DFT results

We ran ωB97M-V without VV10//ωB97X-D3(BJ) on gaseous SiMe3(OCH2CF3) (name: trimethyl(2,2,2-trifluoroethoxy)silane) and found that its total dipole moment is 2.25 D.

We ran HSE06 on interstitial Rh in diamond cubic Si (Fd-3m) (charge 0, spin 1/2, about C2v symmetry, nucleus: Si with 4 Si at 2.34 to 2.39 Å and 1 Rh at 2.50 Å, 2.5 Å from the atom with the most spin, mean of 2 alike) (remark: sensitive to the k-mesh; the isotropic part lacks core polarization) and found that its Si-29 contact hyperfine constant is -9.61 MHz and its ²⁹Si dipolar hyperfine coupling T (A∥ = a_iso + 2T) is -7.94 MHz.

We ran optB88-vdW//rev-vdW-DF2 on the reaction Al(N(CH3)3)* → Al* + N(CH3)3* on Rh(111) precovered with 11.9 AlF per nm² (1.01 nm² cell) (remark: this method puts whole depositions too far uphill; the layer rearranges into a higher form than its reference, and a lower one may exist; the search may have missed a lower arrangement of the layer) and found that its reaction energy E_rxn, non-interacting separate adsorbates is 0.06 eV.

When Ge on Se's site in gamma-InSe (R3m) (on the 3a site with 3 In neighbours at a mean 2.65 Å) is calculated with DD-RSH-CAM, the transition level ε(0/-) measured from the VBM is 0.77 eV and the transition level ε(0/-) measured down from the CBM is 0.67 eV.

When the reaction Ru(chd)(CO)3 → C9H7O3Ru* + H* (by C-H scission; Ru(chd)(CO)3 = tricarbonyl(1,3-cyclohexadiene)ruthenium) on Cu2O(100) with 5.6 bridging OH per nm² (a model of copper's native oxide) (1.43 nm² cell) is calculated with HSE06-D3(BJ)//r2SCAN+rVV10 (remark: r2SCAN+rVV10 missed its lab check on barriers; a lower path may exist), the E_TS − E_IS, with the adsorbed state as initial state (IS) is 2.18 eV and the TS energy relative to separated reactants is 1.32 eV.

We ran r2SCAN+rVV10 on a surface F atom (bonded to Al, and to Al of the adsorbate; 0.4 Å above the adsorbate-free surface's top heavy atom) beside intact adsorbed AlCl3 on amorphous Al₂O₃ bearing 7.2 fluorine atoms per square nanometer (surface coverage 0.90 nm⁻²) (remark: one small patch, and a learned potential made the glass; the surface is metastable, as it has a lower form; a bond of the surface opens) and found that its r(F-Al) is 1.77 angstrom and its surface–adsorbate F–Al bond length is 1.80 angstrom.

We ran rev-vdW-DF2 on the reaction 2 Al(CH3CH(CH2)CH3)3(g) + Ni(Me-amd)2(g) → Ni(s) + 2 Al(CH3CH(CH2)CH3)2(Me-amd)(g) + 2 CH3C(CH2)CH3(g) + H2(g) (Me-amd: N,N'-dimethylacetamidinate) (remark: this method missed its lab check, putting depositions too far uphill) and found that its ΔE_el for the reaction is -2.57 eV, its free energy change of the reaction at 200 °C, 1 bar of each gas is -4.10 eV, its free energy change of the reaction at 300 °C, 1 bar of each gas is -4.37 eV and its free energy change of the reaction at 400 °C, 1 bar of each gas is -4.65 eV.

When an interstitial O2 molecule in amorphous Ga-Zn oxide (Ga:Zn = 1:5) (at a site beside a void where it rests at charge 0 as a triplet O2 molecule, with O bonded to no metal, and O bonded to Zn at 2.46 Å) is calculated with DD-PBE0 (remark: a learned potential made the glass; not checked against measurements, and a related check on crystals missed; one site in one model; includes a lasting rearrangement of the glass), the effective correlation energy U_eff is 0.59 eV.

We ran r2SCAN on F on O's site next to F on O's site in rutile TiO2 (P42/mnm) (charge +2) and found that its average partial charge from Bader analysis of 2 oxygen atoms 2.2 Å away from the defect center is -1.16 e, its average partial charge from Bader analysis of 2 titanium atoms 2.4 Å away from the defect center is 2.34 e, its average partial charge from Bader analysis of 4 titanium atoms 2.9 Å away from the defect center is 2.34 e, its average partial charge from Bader analysis of 2 oxygen atoms 3.3 Å away from the defect center is -1.18 e, its average partial charge from Bader analysis of 4 oxygen atoms 3.6 Å away from the defect center is -1.16 e and its average partial charge from Bader analysis of 2 oxygen atoms 4.0 Å away from the defect center is -1.16 e.

When CH4 adsorbed on Si-terminated ZrSi2(021) (axes c < a < b) is calculated with detailed balance with unit sticking on optB88-vdW//rev-vdW-DF2 (remark: the same calculation in rev-vdW-DF2 missed its lab check on binding energies), the log10 k_des (s⁻¹) at 200 °C is 10.9, the log10 k_des (s⁻¹) at 300 °C is 11.0 and the log10 k_des (s⁻¹) at 400 °C is 11.1.

We ran rev-vdW-DF2 on the (0001) facet of Ti₅Si₃, Si/Ti-terminated, with adsorbed CH₃C (simulation cell of 1.44 nm² in the surface plane) (remark: the program warned about an electronic state) and found that its eΦ at an adsorbate coverage of 0.7 per nm² is 4.33 eV, its average net Bader charge on each adsorbate at 0.7 nm^-2 is -1.23 e, its eΦ at an adsorbate coverage of 2.8 per nm² is 3.74 eV, its average net Bader charge on each adsorbate at 2.8 nm^-2 is -1.40 e, its eΦ at an adsorbate coverage of 5.6 per nm² is 3.23 eV and its average net Bader charge on each adsorbate at 5.6 nm^-2 is -1.52 e.

We ran a collision-limit estimate on PBE0-D3(BJ) with Lindemann falloff on the gas-phase reaction SiHCl3 → SiHCl2 + Cl (remark: not checked against measurements) and found that its log k upper limit (base 10, k in s⁻¹) at 300 °C and 100 Pa N₂ is -25.0.

When CH₃CH₂CH₂CH(a) → CH₃CH₂CH₂C(a) + H(a) on the Ru(101̄5) facet is calculated with RPBE//rev-vdW-DF2 (remark: not checked against measurements), the reaction energy E_rxn, non-interacting separate adsorbates is -0.45 eV.

We ran LAK + Boltzmann transport with a constant mean free path on Y11Ni4In9 (Cmmm) (r2SCAN structure, axes c < a < b) (remark: not checked against measurements) and found that its transverse orbital magnetoresistance Δρ/ρ at Bλ = 100 T nm (averaged over three axes) is 4.7 %, its transverse orbital magnetoresistance Δρ/ρ at Bλ = 1000 T nm (averaged over three axes) is 100 %, its longitudinal Lorentz-force magnetoresistance Δρ/ρ_0 (three-axis mean, B × mean free path = 100 T nm) is 2.1 % and its longitudinal Lorentz-force magnetoresistance Δρ/ρ_0 (three-axis mean, B × mean free path = 1000 T nm) is 23 %.

When an isolated pair of neutral Cl and Ru atoms (lowest electronic state found, spin-unrestricted) is calculated with scalar-relativistic CCSD(T) (remark: unlike r2SCAN's), the net number of unpaired electrons at 1.3 Å is 1 and the net number of unpaired electrons at 1.4 Å is 1.

When CH₃CH₂I adsorbed on the Mo (110) facet is calculated with detailed balance with unit sticking on optB88-vdW//rev-vdW-DF2 (remark: the same calculation in rev-vdW-DF2 missed its lab check on binding energies), the log10 k_des (s⁻¹) at 200 °C is 1.6, the log10 k_des (s⁻¹) at 300 °C is 4.1 and the log10 k_des (s⁻¹) at 400 °C is 5.8.

When a (110) superlattice of rock-salt MgO and BeO (2 and 1 cation planes in turn, stress-free, space group P21/m, pseudocubic axes a ≤ b, single domain at 0 K and fixed strain) is calculated with r2SCAN+rVV10 with PBEsol's Born charges and ε∞ (remark: not checked against measurements; r2SCAN+rVV10 misses the rise in permittivity seen in real (Be,Mg)O films), the isotropic average of the static dielectric tensor is 8.86, the zero-frequency relative permittivity along the layer normal is 7.48, the static ε_r (E ∥ a) is 8.07, the ε_b(0) is 8.07 and the ε_c(0) is 10.4.

We ran r2SCAN+rVV10//rev-vdW-DF2 on the reaction Ir(acac)(CO)2* + O* → Ir(CH3C(O)CC(CH3)O)(CO)2* + OH* on Ir(111) (acac: acetylacetonate) (remark: this method puts whole depositions too far uphill) and found that its reaction energy E_rxn, non-interacting separate adsorbates is -0.02 eV.

We ran r2SCAN on cubic C (Fd3̄m, no. 227) (stretched along [100] with all other stress components relaxed to a constant 8 GPa hydrostatic pressure, stress and strain in excess of their hydrostatic values) and found that its bond length d of the most stretched C–C pair at a tensile strain of 0% is 1.532 angstrom, its bond length d of the most stretched C–C pair at a tensile strain of 1% is 1.536 angstrom, its bond length d of the most stretched C–C pair at a tensile strain of 2.5% is 1.543 angstrom, its bond length d of the most stretched C–C pair at a tensile strain of 5% is 1.554 angstrom, its bond length d of the most stretched C–C pair at a tensile strain of 7.5% is 1.566 angstrom and its bond length d of the most stretched C–C pair at a tensile strain of 10% is 1.579 angstrom.

We ran r2SCAN+rVV10 on the band of the Si-O stretch of O bonded to Hf and Si (one mode per cell) at the reacting site after the step O-H* + Hf(NEtMe)4 → O-Hf(NEtMe)3* + HNEtMe on α-cristobalite SiO2(101) with 4.9 single silanols per nm² (1.6 nm² cell) (remark: the product may have lower forms) and found that its average interatomic distance in the bonds that stretch is 1.592 angstrom, its Cartesian harmonic force constant k coupling the two atoms along their bond is 28.8 eV/Å² and its participation of the named motion in the band is 26 %.

We ran scalar-relativistic CCSD(T) on an isolated neutral Be–Rb atom pair (pair energy minus the sum of the isolated-atom energies, lowest state found) (remark: not checked against measurements) and found that its interaction energy ΔE_int at 0.1 Å is 10255.7 eV, its interaction energy ΔE_int at 0.125 Å is 7096.6 eV, its interaction energy ΔE_int at 0.15 Å is 5128.9 eV, its interaction energy ΔE_int at 0.2 Å is 2951.7 eV, its interaction energy ΔE_int at 0.25 Å is 1887.9 eV and its interaction energy ΔE_int at 0.3 Å is 1304.3 eV.

We ran rev-vdW-DF2 on the sublimation Zn2(C5Me5)2(s) → Zn2(C5Me5)2(g) (molecular crystal in the P1̄ structure, primitive cell of 2 formula units) (remark: this method missed its lab check on differences between like compounds) and found that its ΔZPE of sublimation is -3.6 kJ mol⁻¹.

When Ta((CH3)3CN)(N(CH3)2)3 adsorbed on Al-terminated Al3Ta(110) is calculated with r2SCAN+rVV10//rev-vdW-DF2 (remark: the same calculation in rev-vdW-DF2 missed its lab check), the adsorption energy ΔE_ads (exothermic negative) is -2.80 eV and the formation energy w.r.t. Ta(s) + CH₄(g) + NH₃(g) + H₂(g) is 6.07 eV.

We ran RPBE-D3//r2SCAN+rVV10 on 2,2,6,6-tetramethyl-3,5-heptanedione (enol) adsorbed on hydroxylated monoclinic HfO2(-111), with 2.3 terminal OH and 2.3 bridging OH per nm² (coverage 0.57 per nm², reacted: split into C11H19O2 (on Hf) and H (on O), 1 O-H bond opened) (remark: not checked against measurements; other products may be lower) and found that its reactive chemisorption energy, gas-phase reference (negative = exothermic) is -1.52 eV.

When Ni_Al-V_Al pair in cubic NiAl (Pm3̄m, no. 221) is calculated with PBEsol (remark: the same calculation in r2SCAN missed its lab check on diffusion in compounds; its lowest form is Ni vacancy plus 2 × Ni on Al's site), the migration barrier is 2.07 eV, the E_a of diffusion including the defect formation energy, stoichiometric compound at 300 °C is 3.85 eV and the activated-state energy for the defect jump, measured from the unreconstructed structure is 1.37 eV.

When the fragmentation of gaseous NH₂OH into NH₂ and OH⁻ upon electron capture (parent molecule: hydroxylamine) is calculated with r2SCAN-D4//ωB97X-D3(BJ) (remark: not checked against measurements), the 0 K thermochemical limit for the reaction is 0.82 eV.

We ran RPBE on rescaled r2SCAN geometries on an isolated 3.07 nm thick (111) slab of cubic CoSi₂ (Fm3̄m, no. 225) (conduction along [101̄] at 300 K, slab of 30 atomic layers cleaved to leave Si 0.77 Å above the underlying Co plane on each face, ordered array of 8.2 F adatoms per nm² on the upper face) (remark: not checked against measurements) and found that its ballistic electrical conductance per unit width with a rigid -0.2 eV shift of the Fermi level is 30.7 G₀/nm, its ballistic electrical conductance per unit width with a rigid -0.1 eV shift of the Fermi level is 29.9 G₀/nm, its ballistic electrical conductance per unit width with a rigid +0.1 eV shift of the Fermi level is 25.7 G₀/nm and its ballistic electrical conductance per unit width with a rigid +0.2 eV shift of the Fermi level is 23.3 G₀/nm.

We ran PBEsol on indium as a solute on the (100) face of cubic Cu (Fm3̄m, no. 225) (unreconstructed vicinal (9 1̄ 1) surface, steps along [011], terrace width 11.4 Å, one In per 7.6 Å of step length, In substituting for a step-edge Cu atom) and found that its vertical position with respect to the bulk-terminated step edge (positive upward) is 0.33 angstrom, its lateral offset from the unrelaxed step edge toward the lower terrace is 0.09 angstrom and its closest In-Cu contact is 2.60 angstrom.

We ran ωB97M-V with measured sublimation enthalpies and rev-vdW-DF2's formation energy of the solid on the reaction MoF6(g) + 7/2 SiH4(g) → MoSi2(s) + 3/2 SiF4(g) + 7 H2(g) (remark: this method missed its lab check) and found that its enthalpy of reaction at 298 K is -10.39 eV.

We ran optB88-vdW//rev-vdW-DF2 on Al(N(CH3)2) adsorbed on Al-terminated γ-TiAl(110) (remark: the same calculation in rev-vdW-DF2 missed its lab check) and found that its formation energy w.r.t. Al(s) + CH₄(g) + NH₃(g) + H₂(g) is 0.59 eV.

When the reactant complex of the gas-phase reaction Ru(C2H5)Cp(CO)2 + HOSiH2OSiH2OH → Ru(OSiH2OSiH2OH)Cp(CO)2 + C2H6 (singlet; second reactant: a molecular model of a pair of neighbouring silanols; surface modeled: silica) is calculated with ωB97X-D3(BJ), the entropy change from the isolated reactants at 298 K and 1 bar is -185.6 J/(mol K) and the Hirshfeld fragment charge (first reactant) is 0.05 e.

When gaseous [Hf(iPr)4]2 is calculated with PBE0-D3(BJ), the r_min(Hf–C), centre to ligand is 2.206 angstrom, the upper end of the range of central Hf to ligand C distances is 2.227 angstrom, the IAO partial charge of the central Hf atom is 1.42 e, the q_Bader(Hf), central atom is 2.22 e and the M–M distance, where M is the central atom is 5.052 angstrom.